We ran PBEsol+DMFT on MoWB$_2$O$_8$ (P$\bar{4}$) (2 + 2 superlattice) and found that its largest long-lived d-shell local moment in the paramagnetic state is 1.512 μB and its largest instantaneous d-electron local moment is 2.021 μB.